DFT results

Zn₃Cu₁₃ (P6̄m2, no. 187); r²SCAN; reflectance at a wavelength of 450 nm: 64 %; reflectance at a wavelength of 550 nm: 75 %; reflectance at a wavelength of 633 nm: 84 %; reflectance at a wavelength of 650 nm: 85 %
AuBi₂Se₂ (P2₁/m, no. 11); r2SCAN+rVV10; reflectance at a wavelength of 450 nm: 54 %; reflectance at a wavelength of 550 nm: 51 %; reflectance at a wavelength of 633 nm: 52 %; reflectance at a wavelength of 650 nm: 52 %
Ba2SrSbN (P4/mmm); r2SCAN+rVV10; reflectance at a wavelength of 450 nm: 31 %; reflectance at a wavelength of 550 nm: 30 %; reflectance at a wavelength of 633 nm: 30 %; reflectance at a wavelength of 650 nm: 30 %
SrRhIrSn2 (P4/nmm); r²SCAN; reflectance at a wavelength of 450 nm: 50 %; reflectance at a wavelength of 550 nm: 54 %; reflectance at a wavelength of 633 nm: 59 %; reflectance at a wavelength of 650 nm: 61 %
Sc4RhPd3 (P4/mmm); r²SCAN; reflectance at a wavelength of 450 nm: 23 %; reflectance at a wavelength of 550 nm: 43 %; reflectance at a wavelength of 633 nm: 54 %; reflectance at a wavelength of 650 nm: 56 %
RuCo₂YC (P4/mmm, no. 123); r²SCAN; reflectance at a wavelength of 450 nm: 47 %; reflectance at a wavelength of 550 nm: 48 %; reflectance at a wavelength of 633 nm: 53 %; reflectance at a wavelength of 650 nm: 53 %
Sc4RhPd2 (R-3m); r²SCAN; reflectance at a wavelength of 450 nm: 32 %; reflectance at a wavelength of 550 nm: 47 %; reflectance at a wavelength of 633 nm: 52 %; reflectance at a wavelength of 650 nm: 52 %
MoTe2 (Pmn21); r2SCAN+rVV10; reflectance at a wavelength of 450 nm: 44 %; reflectance at a wavelength of 550 nm: 42 %; reflectance at a wavelength of 633 nm: 40 %; reflectance at a wavelength of 650 nm: 40 %
ReMgPb₂O₆ (Fm3̄m, no. 225); r²SCAN; reflectance at a wavelength of 450 nm: 27 %; reflectance at a wavelength of 550 nm: 22 %; reflectance at a wavelength of 633 nm: 19 %; reflectance at a wavelength of 650 nm: 19 %
Ti2Cu (I4/mmm); r²SCAN; reflectance at a wavelength of 450 nm: 57 %; reflectance at a wavelength of 550 nm: 63 %; reflectance at a wavelength of 633 nm: 61 %; reflectance at a wavelength of 650 nm: 61 %
Mg5Pd2Ga5 (C2/m); r²SCAN; reflectance at a wavelength of 450 nm: 70 %; reflectance at a wavelength of 550 nm: 68 %; reflectance at a wavelength of 633 nm: 69 %; reflectance at a wavelength of 650 nm: 70 %
Mo₁₄NbSc (Cmmm, no. 65); r²SCAN; reflectance at a wavelength of 450 nm: 59 %; reflectance at a wavelength of 550 nm: 59 %; reflectance at a wavelength of 633 nm: 63 %; reflectance at a wavelength of 650 nm: 63 %
Zr3Rh2Au (P4/mmm); r²SCAN; reflectance at a wavelength of 450 nm: 33 %; reflectance at a wavelength of 550 nm: 46 %; reflectance at a wavelength of 633 nm: 63 %; reflectance at a wavelength of 650 nm: 65 %
NbRuPt (Cmcm); r²SCAN; reflectance at a wavelength of 450 nm: 58 %; reflectance at a wavelength of 550 nm: 61 %; reflectance at a wavelength of 633 nm: 62 %; reflectance at a wavelength of 650 nm: 62 %
AlNiAu₂ (P4/mmm, no. 123); r²SCAN; reflectance at a wavelength of 450 nm: 59 %; reflectance at a wavelength of 550 nm: 58 %; reflectance at a wavelength of 633 nm: 49 %; reflectance at a wavelength of 650 nm: 49 %
PdRh₂Fe₃ (P4/mmm, no. 123); r²SCAN; reflectance at a wavelength of 450 nm: 57 %; reflectance at a wavelength of 550 nm: 55 %; reflectance at a wavelength of 633 nm: 56 %; reflectance at a wavelength of 650 nm: 56 %
CuNi₉Sc₂ (P4/mmm, no. 123); r²SCAN; reflectance at a wavelength of 450 nm: 57 %; reflectance at a wavelength of 550 nm: 58 %; reflectance at a wavelength of 633 nm: 63 %; reflectance at a wavelength of 650 nm: 64 %
Zn₄Pd₅Hf (P4/mmm, no. 123); r²SCAN; reflectance at a wavelength of 450 nm: 47 %; reflectance at a wavelength of 550 nm: 54 %; reflectance at a wavelength of 633 nm: 65 %; reflectance at a wavelength of 650 nm: 67 %
Hf2WB6 (P6/mmm); r²SCAN; reflectance at a wavelength of 450 nm: 41 %; reflectance at a wavelength of 550 nm: 48 %; reflectance at a wavelength of 633 nm: 58 %; reflectance at a wavelength of 650 nm: 60 %
InAg₅Ba (I4̄m2, no. 119); r²SCAN; reflectance at a wavelength of 450 nm: 57 %; reflectance at a wavelength of 550 nm: 63 %; reflectance at a wavelength of 633 nm: 72 %; reflectance at a wavelength of 650 nm: 73 %
Au₂NpSi₂ (I4/mmm, no. 139); r²SCAN; reflectance at a wavelength of 450 nm: 48 %; reflectance at a wavelength of 550 nm: 51 %; reflectance at a wavelength of 633 nm: 50 %; reflectance at a wavelength of 650 nm: 50 %
AlInPd₂Ba (P4/nmm, no. 129); r²SCAN; reflectance at a wavelength of 450 nm: 49 %; reflectance at a wavelength of 550 nm: 70 %; reflectance at a wavelength of 633 nm: 71 %; reflectance at a wavelength of 650 nm: 71 %
Al₃Ag₅ (P1, no. 1); r²SCAN; reflectance at a wavelength of 450 nm: 70 %; reflectance at a wavelength of 550 nm: 71 %; reflectance at a wavelength of 633 nm: 72 %; reflectance at a wavelength of 650 nm: 72 %
Pd₂Ba₃As₃ (Cmcm, no. 63); r2SCAN+rVV10; reflectance at a wavelength of 450 nm: 36 %; reflectance at a wavelength of 550 nm: 36 %; reflectance at a wavelength of 633 nm: 37 %; reflectance at a wavelength of 650 nm: 38 %